First-principles data

Co2 Sc1 Zr1 (space group #225) by DFT-HSE06 → net magnetic moment μ 0.29 μB per atom
O1 Sr1 (space group #194), P63/mmc starting geometry by DFT-HSE06 (remark: doubtful: it includes the strain energy of another functional's geometry) → E_form -2.73 eV/atom; vs lab value: O1 Sr1 (Fm-3m): formation enthalpy = -140.5 kcal/mol (298 K)
Sc3MnIn2 (space group P4/mmm) by DFT-HSE06 (remark: doubtful: the run may have ended in a false, metastable or unconverged electronic or spin state) → spin polarisation near the Fermi level -21.52 %
Ag1 Mo6 Pt1 (space group #200) by EAM (force field) → K0 237 GPa
zinc-blende ZnO, uniaxially strained by -1.2% along [001] by DFT-r2SCAN → strain energy Es 0.290 meV/atom, axial stress under uniaxial loading (tensile positive) -0.642 GPa
Br3 Cs1 Pb1 (space group #63), under biaxial strain of +3.6% in the (010) plane, other dimensions fixed by DFT-r2SCAN (remark: without LO-TO splitting) → highest optical phonon frequency at Γ 125 cm^-1
Ga3 La1 Sc2 (space group #123) by DFT-r2SCAN → density of states within about 0.4 eV of the Fermi energy 0.533 states/eV per atom, highest phonon frequency at q = 0 for the cell used in the calculation 252.2 cm^-1
Rh1 Ti5 (space group #123) by DFT-PBEsol → lowest zone-center optical phonon frequency (negative if imaginary) 112.9 cm^-1, e-ph resistivity at 300 K (I ∥ ab) 49.99 μΩ·cm, phonon resistivity ρph parallel to c at T = 300 K 189.5 μΩ·cm, dimensionless electron–phonon coupling λel-ph 1.252, electron mean free path (EMFP) at 300 K 1.566 nm